Computed values

Calculations on Li4Rb2KCsTe4 (No. 107) (biaxially strained by -1.5% in the (001) plane) with HSE06 yield a computed smallest direct gap of 3.122 eV.